When Ca4In2Te5 (R-3m) is calculated with r2SCAN meta-GGA, the E_f is -1.45 eV/atom.
When rhombohedral In4Hf3O12 (#146) is calculated with r2SCAN meta-GGA, the E_f is -2.73 eV/atom.
When CdAsO2Cl (P1) is calculated with HSE06+D3, the E_f is -1.23 eV/atom.
We ran DFT (PBE) on orthorhombic La2Rh3Sn5 (#72) and found that its E_f is -0.72 eV/atom.